RPBE at r2SCAN's lattice gives F_O–C_Al in sapphire (aluminum(III) oxide) (charge +3, C1 symmetry, local vibrational mode: the 2nd highest of 3) (remark: its lab check passed, but had no case like this) a harmonic vibrational wavenumber of 1366 cm⁻¹.
rev-vdW-DF2 predicts that a bilayer of MoSSe (Se-Mo-S from the bottom) on MoSSe (S-Mo-Se from the bottom) sliding from AbA BcB to AbA CaC stacking (at +2% biaxial strain, sites lettered from the bottom, anions in capitals) (remark: not checked against measurements; sensitive to the choice of valence shells) has an interlayer adhesion energy of 22.01 meV Å⁻², a sliding energy barrier of 16.81 meV per unit cell, an area-normalised energy barrier to interlayer sliding of 1.791 meV Å⁻² and a maximum interlayer shear stress of 478 MPa.
RPBE on rescaled rev-vdW-DF2 geometries gives the Ir_Si defect 3.1 Å beneath the Ni-terminated (100) surface of δ-Ni2Si (indices refer to a cell with b < a < c) (remark: the same calculation in rev-vdW-DF2 missed its lab check on pure metals; the clean slab may be magnetic; a whole plane shifted sideways, so it may depend on the slab's size) an energy to replace one silicon atom with iridium using the elemental solids as reservoirs of 2.41 eV.
HSE06 on r2SCAN geometries predicts that a Zn atom (bonded to 4 O; 3.99 Å from the defect) (the higher in coupling of 2 such) at an O vacancy with one H 3.9 Å away (charge -1; as H on metal; the missing O was bonded to 1 In and 3 Zn; the metals nearest to the vacant site are Zn at 1.5 Å, Zn at 1.7 Å, Zn at 1.8 Å, Zn at 2.6 Å and Zn at 2.9 Å) in amorphous In-Zn-O with In:Zn = 1:3 (remark: such values missed their lab check; a learned potential made the glass; metals trap two of the electrons, and in HSE06 such forms are almost never as stable as charge +1) has a ⁶⁷Zn quadrupole coupling C_Q (eQV_zz/h) of -19.4 MHz.
ωB97M-V//ωB97X-D3(BJ) gives the gas-phase reaction of copper acetylacetonate, Cu(acac)2, with atomic oxygen to form Cu(CH3C(O)CHC(CH2)O)(acac) and OH (acac: acetylacetonate) an Eckart κ for the highest-lying transition state (quartet path) at 100 °C of 4.6, an Eckart κ for the highest-lying transition state (quartet path) at 200 °C of 2.6, an Eckart κ for the highest-lying transition state (quartet path) at 300 °C of 2 and an Eckart κ for the highest-lying transition state (quartet path) at 400 °C of 1.6.
HSE06 ΔSCF on r2SCAN+rVV10 geometries gives a surface N atom (bonded to H and 2 Si, and to Al of the adsorbate; 0.8 Å below the adsorbate-free surface's top heavy atom) beside intact adsorbed AlMe3 on amorphous Si3N4 (F: 4.3 nm⁻², NH: 4.3 nm⁻²) (surface coverage 0.86 nm⁻²) (remark: its lab check passed, but had no case like this; one small patch, and a learned potential made the glass; the surface is metastable, as it has a lower form) a N 1s binding energy (referenced to the vacuum level of the adsorbate-free surface, calibrated to one measured line) of 403.54 eV and a XPS chemical shift of N 1s from the substrate component of 0.63 eV.
HSE06 predicts that interstitial H in amorphous In-Sn oxide (In:Sn = 9:1) (153-atom sample no. 4) (remark: a learned potential made the glass; the activation energy is too high, to judge by measurements on In-Ga-Zn oxides) has a migration energy for long-range transport measured from the global-minimum site, charge state +1 of 1.13 eV.
r2SCAN+rVV10 gives a free-standing (-111) slab of monoclinic (P21/c) Hf0.5Zr0.5O2 with 6 cation layers (Hf and Zr alternating by plane, bare surfaces, substitutional Lu on Hf (2) and O vacancies (1) per 44 Å² cell, dopants in the middle of the film) (remark: not checked against measurements) an average bond-vector distortion on doping, cation layer 1 from the surface, two-face average of 0.06 Å, an average bond-vector distortion on doping, cation layer 2 from the surface, two-face average of 0.08 Å and an average bond-vector distortion on doping, cation layer 3 from the surface, two-face average of 0.29 Å.